Computed values

Task: estimate the PBEsol ΔSCF on HSE06 geometries result for a Hf atom (bonded to 6 O at 1.96 to 2.41 Å; 2.8 Å from the defect's centre; 4.6 Å into the amorphous HfO2 from the interface) at interstitial H (charge +1; 3.3 Å into the amorphous HfO2 from the interface) in a stack of a-HfO<sub>2</sub>/a-InGaZnO<sub>4</sub> stack (remark: atoms' shifts narrowly missed their lab check; one small model of the interface; the frozen core made Hf's shifts 21% too large in test molecules).
Answer: ΔE<sub>B</sub>(Hf 4f) referenced to the average line position inside the a-HfO<sub>2</sub> layer without the defect 0.24 eV, initial-state component of the Hf 4f binding-energy shift, referenced to the average peak position inside the pristine a-HfO<sub>2</sub> 0.18 eV and final-state contribution to the Hf 4f core-level shift relative to the mean line inside defect-free amorphous HfO<sub>2</sub> 0.06 eV

Task: estimate the r2SCAN ΔSCF on HSE06+D3(BJ) geometries result for a Hf atom (bonded to 4 O at 1.94 to 2.16 Å, 1 H at 2.17 Å and 1 Se at 3.26 Å; bonded to the added H; 1.5 Å into the amorphous HfO2 from the interface) at an O vacancy with added H (charge +1; 1.9 Å into the amorphous HfO2 from the interface) in a stack of a-HfO<sub>2</sub>/ML-WSe<sub>2</sub> (remark: atoms' shifts narrowly missed their lab check; one small model of the interface; the frozen core made Hf's shifts 21% too large in test molecules).
Answer: ΔE<sub>B</sub>(Hf 4f) referenced to the average line position inside the a-HfO<sub>2</sub> layer without the defect 0.39 eV

Task: estimate the r2SCAN ΔSCF on HSE06 geometries result for a Hf atom (bonded to 6 O at 2.10 to 2.60 Å and 1 Hf at 3.56 Å; 1.8 Å from the defect's centre; 6.4 Å into the monoclinic HfO2 from the other interface) at an O vacancy (charge -2; 5.9 Å into the monoclinic HfO2 from the interface) in a stack of (001)-oriented monoclinic HfO<sub>2</sub> on amorphous SiO<sub>2</sub> (remark: atoms' shifts narrowly missed their lab check; one small model of the interface; the frozen core made Hf's shifts 21% too large in test molecules).
Answer: Hf 4f core-level shift relative to the mean binding energy inside the defect-free monoclinic HfO<sub>2</sub> -1.94 eV

Q: What does HSE06 ΔSCF give for a Hf atom (bonded to 5 O at 2.00 to 2.11 Å; 2.1 Å from the defect's centre; 3.8 Å into the amorphous Hf0.5Zr0.5O2 from the SiO2/Hf0.5Zr0.5O2 interface nearest the channel's lower face) at an O vacancy (charge 0; 2.8 Å into the amorphous Hf0.5Zr0.5O2 from the SiO2/Hf0.5Zr0.5O2 interface nearest the channel's lower face) in a stack of Hf<sub>0.5</sub>Zr<sub>0.5</sub>O<sub>2</sub>/SiO<sub>2</sub> gate stack on Si(001) (remark: atoms' shifts narrowly missed their lab check; one small model of the interface; without the defect, a final state kept from drawing electrons into an empty level; a final state kept from drawing electrons into an empty level; the frozen core made Hf's shifts 21% too large in test molecules)?
A: The Hf 4f binding energy shift with respect to the same atom without the defect is -0.41 eV.